Calculated properties

According to LDA+SOC, HgSnBi2 in R3m has a D(E) averaged from about 0.2 eV below to about 0.2 eV above EF of 0.195 states/eV per atom and a Fermi-surface average of vF of 4.692 10⁵ m/s.